{"compound": "Co2CuNbTi", "space_group": "Pmc2_1, #26", "method": "hybrid DFT (HSE06)", "ΔHf [eV per atom]": 0.09}
{"compound": "Ga2Nb2Ti", "system": "(100)-oriented film, film thickness ~14 Å, plane indexed on the ordered lattice, Ge replacing the outermost Ga atoms", "method": "hybrid DFT (HSE06)", "magnetization M [μB per atom]": 0.23}
{"compound": "InSnTe", "system": "two-dimensional crystal", "method": "HSE12", "calculated largest gap near EF [eV]": 1.024, "calculated occupied-unoccupied gap [eV]": 1.024}
{"compound": "Ge2LaPdZn (100) surface", "space_group": "I-4m2, #119", "system": "thickness t = 4.2 Å", "method": "DFT (r2SCAN)", "surface formation energy [J m⁻²]": 1.24}